Q: What does r2SCAN + spin-orbit coupling give for FrSb₂ in C2/m?
A: The r2SCAN gap with SOC is 0.70 eV.

Q: What does r2SCAN + spin-orbit coupling give for Na₂LiCoF₆ in I4/m?
A: The r2SCAN gap with SOC is 2.50 eV.

Task: estimate the r2SCAN + spin-orbit coupling result for Ca4Cu3Zn2As5 in P63/mmc.
Answer: r2SCAN gap with SOC 0.11 eV

Task: estimate the r2SCAN + spin-orbit coupling result for Ca₃PbBr₆Cl₂ in C2/m.
Answer: r2SCAN gap with SOC 3.39 eV

Task: estimate the r2SCAN + spin-orbit coupling result for Rb₂NaAl₂(PO₄)₃ in P2₁/c.
Answer: r2SCAN gap with SOC 5.55 eV

Experimentally, HfNiSn (F-43m) has a band gap of 0.22 eV (half-Heusler, approximate, undoped).
Task: estimate the r2SCAN + spin-orbit coupling result for half-Heusler hafnium nickel stannide.
Answer: r2SCAN gap with SOC 0.44 eV

Task: estimate the r2SCAN + spin-orbit coupling result for K₄CuAgSb₂ in C2/m.
Answer: r2SCAN gap with SOC 1.35 eV

Task: estimate the r2SCAN + spin-orbit coupling result for Pb₃TiO₆ in Cmc2₁.
Answer: r2SCAN gap with SOC 1.34 eV

Task: estimate the r2SCAN + spin-orbit coupling result for Hf₃ZrSe₈ in R-3m.
Answer: r2SCAN gap with SOC 0.47 eV

Task: estimate the r2SCAN + spin-orbit coupling result for GaC₃H₇S₂ in P-1.
Answer: r2SCAN gap with SOC 3.72 eV

Task: estimate the r2SCAN + spin-orbit coupling result for Ba₂(OH)₂BrCl in P3m1.
Answer: r2SCAN gap with SOC 5.04 eV

Q: What does r2SCAN + spin-orbit coupling give for TlTaOBr₄ in C2?
A: The r2SCAN gap with SOC is 1.61 eV.

Q: What does r2SCAN + spin-orbit coupling give for C₂₀H₂₀O₆ in P-1?
A: The r2SCAN gap with SOC is 3.73 eV.

Task: estimate the r2SCAN + spin-orbit coupling result for LiCa2InO4 in P2/m.
Answer: r2SCAN gap with SOC 3.36 eV

Q: What does r2SCAN + spin-orbit coupling give for RbInP₂S₇ in C2?
A: The r2SCAN gap with SOC is 2.50 eV.

Q: What does r2SCAN + spin-orbit coupling give for C₄H₉CdCl₃N₂O in P2₁/c?
A: The r2SCAN gap with SOC is 4.71 eV.